the reaction CH3C(CH2)(CH3)N* → CH3C(CH2)CH3* + N* on Si-terminated Mo5Si3(110) / rev-vdW-DF2 (remark: this method missed its lab check) / Ea from the adsorbed reactant: 1.01 eV
substitutional Ni impurity at a lattice site 4.4 Å beneath the (110) surface of Mo / r2SCAN+rVV10 on rescaled rev-vdW-DF2 geometries (remark: the same calculation in rev-vdW-DF2 missed its lab check on pure metals) / energy of substituting an atom from ferromagnetic solid nickel for molybdenum, with the removed atom going to solid molybdenum: 1.01 eV
amorphous InGaZnO4 of low density (5.24 g/cm³), O atom (bonded to 1 In, 1 Ga and 1 Zn; 2.63 Å from the defect) at interstitial H (charge -1; as H on metal; nearest metals Zn at 1.6 Å, Zn at 1.7 Å, Ga at 3.0 Å, In at 3.1 Å and Zn at 3.1 Å) / DFT-r2SCAN (remark: such values missed their lab check; a learned potential made the glass; usually not the lowest form at this charge; includes a lasting rearrangement of the glass) / oxygen-17 quadrupolar coupling C_Q: 5.09 MHz / asymmetry parameter η of the electric field gradient tensor: 0.54
O-site N in amorphous In-Zn mixed oxide ([In]:[Zn] = 1:1), O site, d(In–O) = 2.08, 2.12, 2.15 Å in the defect-free cell / DFT-r2SCAN (remark: a learned potential made the glass; not checked against measurements, and a related check on crystals missed; a single hole may be bound too weakly; one site in one model; may include the glass's own relaxation; includes a lasting rearrangement of the glass; the holes would rather be in the valence band) / (+1/0) charge transition level below the CBM: 1.15 eV / (+1/0) charge transition level above the VBM: -0.28 eV
Ru(0001) (clean surface), diethyl sulfide adsorbed, 1.01 nm² surface unit cell / transition-state theory on rev-vdW-DF2//r2SCAN+rVV10 (remark: this method missed its lab check on desorption) / kB T² d ln k_des/dT for molecular desorption at 250 °C: 2.04 eV / base-10 logarithm of the rate constant for desorption of the intact molecule in s⁻¹ at 150 °C: -7.1 / base-10 logarithm of the rate constant for desorption of the intact molecule in s⁻¹ at 250 °C: -2.4 / base-10 logarithm of the rate constant for desorption of the intact molecule in s⁻¹ at 350 °C: 0.7 / base-10 logarithm of the rate constant for desorption of the intact molecule in s⁻¹ at 450 °C: 3.0
TiAl in No. 123, freestanding (001) thin film (t = 0.61 nm), indices of the four-atom cell, 3 atomic layers, both faces Al-terminated, 300 K, current along [100] / DFT-r2SCAN (remark: not checked against measurements) / ballistic conductance per unit width G/W: 2.46 G₀/nm / Sharvin conductance per unit cross section GSh/A: 0.312 ×10¹⁵ S/m² / (G_bal/A)/(G_bal/A)_bulk: 0.366 / conductivity normalised by its bulk value at the same constant τ: 0.330
HCHO* → HCO* + H* on Ir(111) already carrying 13.6 × 10¹⁴ F adatoms/cm², 1.03 nm² surface supercell / harmonic transition-state theory on RPBE//rev-vdW-DF2 (remark: any barrier to entering the layer is left out) / log10 of the reactive sticking coefficient at 300 °C, neglecting site blocking by the layer: -4.5
dissociative ionization of gaseous InH(NH2)2 by electron impact to give InH(NH2) + NH2⁺ + 2 e⁻ / ωB97M-V//ωB97X-D3(BJ) (remark: not checked against measurements) / thermochemical onset at 0 K: 14.30 eV